Computed values

Crystal & System & Method & Mean separation of the defect's silicon atom from 3 neighbouring nitrogen atoms [Å] \\
\hline
beta-Si$_3$N$_4$ & germanium substituting for silicon complexed with a silicon antisite on the nitrogen site ($\mathrm{Ge_{Si}}$–$\mathrm{Si_{N}}$), charge +2, Cs symmetry & HSE06 at r2SCAN's lattice & 1.704 \\